Simulation summary

Formula & Symmetry & System & Theory & Remark & top zone-centre optical mode [cm^-1] \\
\hline
AlLiSi & F-43m & - & PBEsol & without LO-TO splitting & 371 \\
In2La3 & Immm & -3.6% isotropic strain within the (010) plane & HSE06 & without LO-TO splitting & 153 \\
InAsS4 & I-4 & - & LDA & without LO-TO splitting & 399 \\
Cl3F & Cmc2_1 & - & PBEsol+D3 & without LO-TO splitting & 516 \\
SnPbO3 & R-3 & P = 3 GPa & r²SCAN & without LO-TO splitting & 646 \\
MoW3S5Se3 & P3m1 & uniaxially strained by +1.6% along [11-20], zero transverse strain & rVV10 & without LO-TO splitting & 431 \\
La2LuAlO6 & R-3 & - & r²SCAN & without LO-TO splitting & 710 \\
Na2AlGaTe4 & I-42m & - & WC & without LO-TO splitting & 312 \\
Pd2YAg & P4/mmm & - & HSE06 & without LO-TO splitting & 186 \\
CsCl-type InRh & - & -1.6% isotropic strain within the (110) plane & LDA & without LO-TO splitting & 210 \\
Ag3AsSe4 & P-43m & - & PBEsol & without LO-TO splitting & 219 \\
Mo3HfC2N2 & P3m1 & - & PBEsol & without LO-TO splitting & 695 \\
hexagonal WN & P-6m2 & [1-100], [11-20] shear strain component = +1.8% & PET-OMat-S (machine-learned potential) & without LO-TO splitting & 394 \\
Ga2HgSe4 & P-42m & - & PBEsol & without LO-TO splitting & 260 \\
ScRuNiGa & F-43m & on the lattice of ScRuNiAl & PBEsol & without LO-TO splitting & 265 \\
GaAg2ScS4 & I-4 & - & HSE12s & without LO-TO splitting & 366 \\
In3BiTe6 & R3m & - & rVV10 & without LO-TO splitting & 139 \\
GaHfCo2 & P4/mmm & -1.5% isotropic strain within the (001) plane & PBEsol & without LO-TO splitting & 246 \\
ZnSeF & C2 & (001)-plane biaxial strain: +2.4%, cell clamped out of plane & r²SCAN & without LO-TO splitting & 500 \\
GaNaRb2I4 & P2/m & in the K2NaGaI4 lattice & r²SCAN & without LO-TO splitting & 134 \\
NiAs-type IrSn & P63/mmc & - & optB86b-vdW & without LO-TO splitting & 172 \\
HfSc3Ni2 & Fmm2 & - & HSEsol & without LO-TO splitting & 227 \\
Ga2In3As2P3 & R3m & - & PBEsol & without LO-TO splitting & 351 \\
PtRhWV & Pmmm & - & HSE12s & without LO-TO splitting & 249 \\